tetragonal MoNb (P4/nmm, No. 129), (100) surface, 9.0 Å film by vdW-DF3-opt2 → work function φ 4.65 eV
tetragonal Rh$_5$Fe$_4$Mg (P4/mmm, No. 123), (110) surface, 6.3 Å film by HSE06 → work function φ 4.44 eV
tetragonal Al$_4$InCo$_5$ (P4/mmm, No. 123), (110) surface, 8.0 Å film by BEEF-vdW → work function φ 4.93 eV
Zn$_4$Pd$_5$Pt$_4$, film with its surfaces parallel to the (110) planes, about 14 Å thick (on the ordered crystal's own axes), with Au for the outermost Pt by r2SCAN → work function φ 4.76 eV
Rh5Ni (P4/mmm), (110) surface, 5.7 Å film by r2SCAN → work function φ 4.94 eV
ScZn2 (P6/mmm), (11-20) surface, 6.4 Å film by PBEsol → work function φ 4.23 eV
orthorhombic Mo$_2$V (Cmcm, No. 63), (110) surface, 12.0 Å film by r2SCAN → work function φ 3.74 eV
Co$_2$Ir$_3$W, film with its surfaces parallel to the (110) planes, about 8 Å thick (on the ordered crystal's own axes), with Ni for the outermost Co by BEEF-vdW (remark: doubtful) → work function φ 5.07 eV
hexagonal Rh$_3$La$_2$Ge (P6$_3$/mmc, No. 194), (10$\bar{1}$0) surface, 9.7 Å film by HISS → work function φ 2.80 eV
SrAu2Al2, (100) film, about 9 Å thick (on the ordered crystal's own axes), with Ga for the outermost Al by HISS+SOC → work function φ 3.73 eV
rhombohedral NiSr$_8$Ba$_6$ (R$\bar{3}$, No. 148), (0001) surface, 13.9 Å film by HSE06 → work function φ 2.44 eV
La2GaTe (Cmcm), (001) surface, 8.7 Å film by PBEsol → work function φ 2.96 eV